DFT results

formula & space group & case & functional & longitudinal modulus M passed to AMSET [GPa] \\
\hline
Sc2TiO5 & Cmcm & temperature: 900, bands: hse06, carriers: holes, doping: 19 & strained cells' stresses (r2SCAN+U) & 269 \\
InGa7As8 & F-43m & temperature: 600, bands: hse06, carriers: holes, doping: 19 & strained cells' stresses (r2SCAN) & 128 \\
Bi$_{2}$AsS$_{2}$ & #12 & temperature: 600, carriers: electrons, doping: 19 & strained cells' stresses (r2SCAN+rVV10) & 69 \\
ordered GaSb$_{0.5}$P$_{0.5}$ & #122 & - & strained cells' stresses (r2SCAN) & 128 \\
CdAlSbTe & #160 & temperature: 600, carriers: electrons, doping: 19 & strained cells' stresses (r2SCAN+rVV10) & 79 \\
PbLa2Te4 & C2/m & - & strained cells' stresses (r2SCAN+rVV10) & 50 \\
HgBeTe2 & I-42d, #122 & - & strained cells' stresses (r2SCAN) & 82 \\
Cd2SiS4 & I-4 & temperature: 600, bands: hse06, carriers: electrons, doping: 19 & strained cells' stresses (r2SCAN) & 64 \\
MgHgTe2 & R3m & - & strained cells' stresses (r2SCAN+rVV10) & 58 \\
Y$_{2}$TeSe$_{2}$ & #71 & - & strained cells' stresses (r2SCAN+rVV10) & 76 \\
pyrite-type RuSe$_{2}$ & - & - & strained cells' stresses (r2SCAN) & 287 \\
Ba$_{2}$ZnAs$_{2}$ & #72 & - & strained cells' stresses (r2SCAN+rVV10) & 73 \\
As$_{2}$Te$_{2}$Se & #166 & temperature: 600, carriers: holes, doping: 19 & strained cells' stresses (r2SCAN+D4) & 62 \\